PbHgS2 (R3m) by PBE+D3(BJ) => conduction-band effective mass 0.23 m0
GaP, biaxially strained by +1% in the (110) plane by PBEsol (remark: doubtful) => conduction-band effective mass 0.31 m0 [experiment: unstrained GaP (zincblende, F-43m): electron mass = 0.34 m_e]